DFT results

Formula & Symmetry & Theory & Resistivity temperature coefficient α at 300 K [% per K] & Resistivity ρ at T = 77 K [micro-ohm cm] & Current-weighted average electron MFP ⟨ℓ⟩ at 300 K [nm] & Drude relaxation time at 300 K [fs] & Electronic heat conductivity λ$_e$ at 300 K by the Wiedemann–Franz–Lorenz law [W m⁻¹ K⁻¹] & Drude plasma frequency [eV] \\
\hline
GaMg$_{23}$Y$_6$ & Fm$\bar{3}$m & r2SCAN meta-GGA & 0.36 & 8.3 & 7.1 & 16 & 15 & 2.5 \\